DFT results

Task: estimate the DD-RSH-CAM result for Mg at an interstitial site in ZnTe (remark: a lower state may be missing; a further charge may be stable; this method missed its lab check).
Answer: highest stable charge q 2 e

Task: estimate the r²SCAN+rVV10 with HSE06 band edges result for vanadium (V, which isn't a vacancy) on Cd's site in zinc-blende CdTe (F-43m) (remark: this method missed its lab check).
Answer: highest stable charge q 1 e and minimum stable charge state 0.00 e

Q: What does r²SCAN with HSE06 band edges give for Mo at an interstitial site in tetragonal perovskite BaTiO3 (remark: the perfect host is probably unstable at 0 K; a lower state may be missing; a further charge may be stable)?
A: The highest stable charge q is 6 e and the minimum stable charge state is 0.00 e.

Q: What does HSE give for Ir on Ga's site in zinc-blende GaAs (F-43m) (remark: a charge may not be stable)?
A: The highest stable charge q is 2 e.

Task: estimate the DD-RSH-CAM result for a Cr dopant on an Al site in ordered In0.75Al0.25As (P-43m, No. 215) (an ordered alloy) (remark: a charge may not be stable; this method missed its lab check).
Answer: highest stable charge q 1 e

Task: estimate the HSE result for a vacancy on an outer site of N in free-standing monolayer WSi2N4.
Answer: highest accessible stable charge state q 1 e and lowest stable charge state -1 e

Q: What does DD-RSH-CAM give for Ce on Mo's site in 2H-MoS2 (P63/mmc) (remark: a lower state may be missing; not checked against measurements)?
A: The highest stable charge q is 0.00 e.

Task: estimate the HSE result for a Mo dopant on an Y site in YAl3N4 (Cm, No. 8) (an ordered alloy).
Answer: highest stable charge q 3 e

Task: estimate the DD-RSH-CAM result for As at an interstitial site in zinc-blende SiC (remark: a lower state may be missing; the guest may have taken a host atom's site; this method missed its lab check).
Answer: highest stable charge q 5 e and minimum stable charge state 0.00 e

Task: estimate the DD-RSH-CAM result for a Mg dopant on an Al site in YAG (Y3Al5O12) (Ia-3d, No. 230) (on the 16a site with 6 O neighbours at a mean 1.92 Å) (remark: this method missed its lab check).
Answer: highest stable charge q 1 e and minimum stable charge state -1 e

Q: What does HSE give for a Mo dopant on an Al site in ordered Sc0.125Al0.875N (Cm, No. 8) (an ordered alloy, on the 2a site with 4 N neighbours at a mean 1.91 Å)?
A: The highest stable charge q is 3 e.

Task: estimate the HSE result for an As dopant on a Se site in cristobalite-like GeSe2 (I-42d, No. 122) (remark: not checked against measurements).
Answer: highest stable charge q 1 e and minimum stable charge state -1 e